Calculated properties

gallium nitride, S substitutional on N by HSE06 => distance from the S atom to its nearest neighbour, Ga (charge +1) 2.24 Å, displacement of the S atom from the lattice site (charge +1) 0.05 Å